{"compound": "ZrCu3", "space_group": "P63/mmc", "system": "(0001) surface, 6.3 Å film", "method": "r²SCAN", "workfunction [eV]": 4.21}
{"compound": "ordered MgS₀.₅Te₀.₅ (112̄0)", "space_group": "R3m, rhombohedral", "system": "6.4 Å slab", "method": "HISS+SOC", "calculated minimum direct band gap [eV]": 3.407}
{"compound": "GeSi₅", "space_group": "C2, monoclinic", "system": "neutral silicon vacancy defect (site 5 of 6), cell size N_atoms = 48", "method": "vdW-DF-cx", "calculated energy of the lowest unoccupied state relative to the highest occupied state [eV]": 0.000}
{"compound": "Sr₂TaNbO₇", "space_group": "Amm2, orthorhombic", "method": "SevenNet-l3i5 (machine-learned potential)", "mean atomic volume [Å3/atom]": 14.5}
{"compound": "ScPt₃Al₂", "space_group": "P6₃/mmc, hexagonal", "system": "neutral scandium-on-aluminum antisite, 48-atom supercell, referenced to the pure elements", "method": "r2SCAN+rVV10", "E_f [eV]": 0.13}
{"compound": "Mg₄La₂IrRh (010)", "space_group": "Amm2, orthorhombic", "system": "6.2 Å slab", "method": "HSE12s", "electronic density of states near the Fermi level (within about 0.2 eV) [states/eV per atom]": 0.547}
{"compound": "Ta₂NbNi₃Al₆", "space_group": "Cm, monoclinic", "system": "neutral niobium-on-aluminum antisite (site 3 of 6), 36-atom supercell, referenced to the pure elements", "method": "r²SCAN", "E_f [eV]": -0.21}
{"compound": "MnGa₁₂", "space_group": "Im3̄, cubic", "method": "r²SCAN", "a-axis lattice constant [Å]": 7.619}
{"compound": "CsCdBiBr₆", "space_group": "P312, trigonal", "system": "indium on the cadmium site, sublattice concentration 1/6", "method": "r²SCAN", "a-axis lattice constant [Å]": 7.340, "c lattice constant [Å]": 8.143, "mean dopant-site bond length (CN = 6) [Å]": 2.920, "volume change per atom [%]": 0.569}
{"compound": "ordered In₀.₄Ga₀.₆Sb (100)", "space_group": "I4̄m2, tetragonal", "system": "6.7 Å slab", "method": "PET-MAD-S 1.6 (machine-learned potential)", "surface energy [J m⁻²]": 0.53}
{"compound": "Cu3Au-type Pt₃In", "system": "zinc on the platinum site, sublattice concentration 1/24", "method": "PBEsol", "substitution energy E_sub [eV]": -0.57}
{"compound": "CaLaPt4In2", "space_group": "P-6m2", "system": "(11-20) surface, 4.6 Å film", "method": "PET-OMAD-S (machine-learned potential)", "surface energy [J m⁻²]": 0.96}